Calculated properties

bare Ru(0001), C atom (in CH3; bonded to 3 H, and to 3 Ru of the surface) of reacted SiMe3F (split into C2H6FSi (on Ru) and CH3 (on Ru)), coverage 0.99 per nm² by PBEsol ΔSCF on r²SCAN+rVV10 geometries (remark: its lab check passed, but had no case like this; other products may be lower) -> core-level C 1s binding energy (from the Fermi level, calibrated to one measured line) 284.66 eV
elementary step CH3CH2CH* → CH3CH2C* + H* on the Ru/Si-terminated (110) surface of RuSi in the CsCl structure type by harmonic transition-state theory on rev-vdW-DF2 (remark: this method missed its lab check on barriers) -> log10 of the forward rate constant in s⁻¹ (200 °C) 11.7, log10 of the forward rate constant in s⁻¹ (300 °C) 11.9, log10 of the forward rate constant in s⁻¹ (400 °C) 12.1, log10 of the backward rate constant in s⁻¹ (300 °C, per site at unit coverages) 9.7
Br-covered Ge(100) at 4.7 Br atoms/nm², starting from the clean p(2×2) buckled-dimer surface, 1.28 nm² supercell by r²SCAN+rVV10 (remark: this method missed its lab check on level shifts) -> highest occupied level of the slab's upper half (relative to vacuum) -5.97 eV, lowest unoccupied level of the slab's upper half (relative to vacuum) -5.36 eV
bare (101) face of anatase-phase TiO2, reaction Hf(NMe2)4 → Hf(NMe2)3* + NMe2* (dissociative adsorption), 1.16 nm² supercell by r²SCAN+rVV10 (remark: crowded by its periodic images) -> Bader charge of the reacting Ti atom at the transition state 2.31 e, Bader charge of the reacting O atom at the transition state -1.25 e, Bader charge of the reacting Hf atom at the transition state 2.52 e, Bader charge of the reacting N atom at the transition state -1.20 e
a-InGaZnO4 at a low density of 5.53 g/cm³, Ga atom (bonded to 5 O at 1.88 to 2.29 Å), pristine, quenched model 4 by LAK on r²SCAN geometries (remark: such values missed their lab check; a learned potential made the glass) -> quadrupole coupling C_Q of ⁷¹Ga 6.7 MHz
α-AlF3(01-12) with a single AlF3 ad-unit, reaction AlI* + 2 F* → AlF2I(g) at the added Al atom (originally bonded to 5 F), 1.92 nm² supercell by r²SCAN+rVV10 (remark: not checked against measurements) -> desorption energy of the etch product 3.33 eV
Si, Mn interstitial (Mn(i)), total magnetic moment 5 μB for q = +2 and 4 μB for q = +1 by DFT (r2SCAN) -> mass-weighted displacement ΔQ between the charge states (+2/+1) 0.93 amu^½ Å, largest displacement of an atom between the charge states (+2/+1) 0.07 Å
gaseous MoF5(NH2)⁺, doublet, cation of: amidopentafluoromolybdenum by ωB97X-D3(BJ) -> zero-point energy 1.012 eV